the reaction CCHCH2CHCCH2CH2CO* + O* → CCHCH2CHCCHCH2CO* + OH* on Pt(111) was studied in r2SCAN+rVV10//rev-vdW-DF2 (remark: the same calculation in rev-vdW-DF2 missed its lab check), where its E_a relative to separately adsorbed reactants equals 1.64 eV. The band of the O-H stretch of hydrogen-bonded OH bonded to Si (the lower in wavenumber of 2 such; one mode per cell) at the reacting site after the step O-SiMe3* + ZrCp(NMe2)3 → O-Zr(C5H5)(NMe2)2* + SiMe3(NMe2) (earlier: SiMe3(NMe2) binds at O-H and loses NMe2 as HNMe2) on OH-terminated α-cristobalite SiO2(101) with 4.9 single Si-OH groups per nm² (in-plane cell area of 1.6 nm²) was studied in r2SCAN+rVV10 (remark: the product may have lower forms), where its mean internuclear distance r of the bonds taking part in the stretch equals 1.024 angstrom, its longitudinal interatomic force constant (Cartesian IFC) of the bond equals 24.9 eV/Å² and its hydrogen-bonding distance r(H···N) equals 1.65 angstrom. An ordered monolayer of the thiol C6H5F9S (R-SH → RS* + ½ H2, R = 1H,1H,2H,2H-perfluorohexyl) on bare Ir(111) (3.14 molecules per nm², 2 per cell) was studied in optB88-vdW on rev-vdW-DF2 geometries (remark: not checked against measurements; a thicker slab probably binds a little more strongly), where its average reaction energy per adsorbate (uncoated surface and gas as reference, negative = favourable) equals -2.35 eV. Substitutional Al adjacent to substitutional N in cubic C (carbon) (#227) (charge -2, atom: N with 2 C at 1.36 Å and 1 Al at 1.68 Å, part of the defect) was studied in r2SCAN ΔSCF (remark: such values missed their lab check; one k-point can split like atoms by about 0.3 eV), where its N 1s core-level binding energy shift relative to substitutional N on the C site in charge state +1 equals -8.20 eV, its N 1s BE shift due to initial-state effects, relative to the N-on-C defect at q = +1 equals -8.89 eV and its final-state relaxation contribution to the N 1s BE shift (reference: N on the C sublattice at charge +1) equals 0.69 eV. Within r2SCAN on HSE06 geometries, a C-for-N substitution adjacent to a Ti-for-Al substitution in wurtzite aluminium nitride (#186) (charge +1, spin 1/2, about C3v symmetry, nucleus: N with 1 Ti at 1.92 Å and 3 Al at 1.92 to 1.93 Å, 3.15 Å from the atom with the most spin, mean of 3 alike) is found to have a ¹⁴N nuclear quadrupole coupling constant of -0.42 MHz and a site spin magnetisation (Voronoi-cell integration) of -0.005 electrons. N interstitial near the amorphous HfO2/amorphous In3GaZn2O8 interface (0.6 Å into the amorphous In3GaZn2O8 from interface 2, bonded to 2 O at charge +3, bonded to 2 Hf + 1 In + 1 O at charge -1) was studied in HSE06 (remark: one site in one model; one charge is only metastable; the glass itself may hold the carrier; includes a wider rearrangement of the stack; this method missed its lab check; includes rebonding), where its optical (vertical) transition level ε_opt(-1→0) with respect to the valence band maximum of amorphous In3GaZn2O8 equals 1.05 eV, its energy gained by relaxing the defect in charge state 0 from the geometry of charge state -1 equals 1.50 eV and its mass-weighted distortion ΔQ (0/-1) equals 6.8 amu^½ Å. Within r2SCAN molecular dynamics, the recoil ejection of AlF from the surface of fluorinated α-Al2O3(0001), with 15.3 bridging F per nm², then modified (O replaced by 2 F: 4.4 per nm²) (kick along the outward normal to the group AlF as a whole with ligands that it shared with its neighbours, which has 5 Al-F and 1 F-Al bonds to the surface and whose Al lies 1.17 Å below the highest atom, 1.37 nm² cell at 0 K, one trajectory after a recoil of 10.09 eV, the departing fragment being the kicked atoms with any ligands that hung on them, less any that have broken away) is found to have a sphere-projected magnetic moment of the leaving fragment at 109.63 fs of 0.00 μ_B, a sphere-projected magnetic moment of the leaving fragment at 137.94 fs of 0.00 μ_B and a sphere-projected magnetic moment of the leaving fragment at 173.94 fs of 0.00 μ_B. the gas-phase ligand-exchange reaction RuCl4 + SiH2Cl2 → RuHCl3 + SiHCl3 was studied in ωB97M-V//ωB97X-D3(BJ) (remark: not checked against measurements; a ground state's spin is unsure), where its 298 K reaction enthalpy equals -81.4 kJ mol⁻¹, its ΔG_rxn (100 °C, 1 bar) equals -83.5 kJ mol⁻¹, its ΔG_rxn (200 °C, 1 bar) equals -84.6 kJ mol⁻¹, its ΔG_rxn (300 °C, 1 bar) equals -85.7 kJ mol⁻¹ and its ΔG_rxn (400 °C, 1 bar) equals -86.9 kJ mol⁻¹.